LuMn4Si3 [Cmcm], element: N by r2SCAN => mean binding energy of N in the voids 1.83 eV, swelling on filling with N 3.6 %, energy above rivals once filled with N 161 meV per atom, size of the change of volume for each N atom added 4 Å³